DFT results

Formula; Symmetry; System; Functional; Average outward breathing displacement of the defect's nearest neighbours [Å]; max. displacement of host atoms [Å]
CoTeBr; Cm; neutral Br-site vacancy (VBr), simulation box of 36 atoms; r2SCAN+rVV10; 0.092; 0.100